First-principles data

Ni4Cu3 in R3, #146 by DFT-LDA (remark: doubtful: it includes the strain energy of another functional's geometry) → heat of formation 0.05 eV/atom
NbVW2 in P4/mmm, #123 by DFT (PBEsol) → lowest zone-center optical phonon frequency (negative if imaginary) 110.6 cm^-1, ab-plane electron-phonon resistivity at room temperature 5.525 micro-ohm cm, phonon-induced electrical resistivity in the c direction at room temperature 6.047 micro-ohm cm, dimensionless electron–phonon coupling λel-ph 0.309, conduction-electron mean free path at room temperature 12.37 nm
ZrPtS3Te in P3m1, #156 by r2SCAN+rVV10 → volumetric mass density 6.225 g/cm3, ⟨dNN⟩ 2.531 Å, lattice parameter a 3.653 Å, c 11.78 Å, ⟨dNN⟩ (Zr site, 3-fold coordination) 2.524 Å
Ge2MgSe2Te in Immm by r2SCAN meta-GGA → volumetric mass density 5.356 g/cm3, ⟨dNN⟩ 2.836 Å, lattice parameter a 4.066 Å, b-axis lattice constant 5.713 Å, c 12.15 Å, ⟨dNN⟩ (Ge site, 6-fold coordination) 2.883 Å
In3GaP2Sb2 in C2, #5, +1% isotropic strain within the (100) plane by DFT (PBEsol) → V/N 28.3 Å^3/atom
BaHfN2 in P4/nmm, #129 by TPSS → heat of formation -1.41 eV/atom
InAsO4 in I41/amd, #141 by DFT (PBEsol) → conduction-band effective mass 0.23 m₀
TiSb2Rh9 in P-3m1, #164, at the lattice parameters of TiV2Rh9 by optB86b-vdW → DOS within ~0.4 eV of EF 0.661 states/eV per atom
Co2C in Pnnm, #58, -2.4% uniaxial deformation along [100] by MACE-MPA-0 (machine-learned potential) → E(ε) − E(0) 2.635 meV per atom, σ (uniaxial, tension positive) -3.894 GPa
Ga5P2As2Sb in Imm2, #44 by r2SCAN+D4 → reciprocal of the direction-averaged inverse hole effective mass 0.259 m₀
WN in Pnma, #62 by DFT-LDA → heat of formation -0.65 eV/atom [measured: WN (δ, WC-type, P-6m2): formation enthalpy = -24.5 kJ/mol, or -0.127 eV/atom (298 K)]
K2NaRhH6 in P-3m1 by BLYP → elastic stiffness constant C44 4.22 GPa, Poisson's ratio (Voigt–Reuss–Hill average) 0.223, polycrystalline longitudinal sound velocity 3.500 km s⁻¹, isotropic aggregate VS 2.091 km s⁻¹, Debye temperature from elastic wave velocities 263.5 K